Simulation summary

r2SCAN predicts that Ag diffusion along the coincidence interface between Cu (111) and the Al-terminated (0001) face of α-Al₂O₃ (periodic interface cell with 13:4 surface cells, 13.9° between the lattices, Al₂O₃ strain -4.2% × -4.2%) (remark: this method missed its lab check; an idealized interface; metastable, as the host can rebuild around the defect; the cell's two interfaces act on each other across the thin layer) has an Em of the Ag interstitial/interstitialcy along [1̄01] of 1.21 eV and an Em of the Ag interstitial/interstitialcy along [12̄1] of 1.21 eV.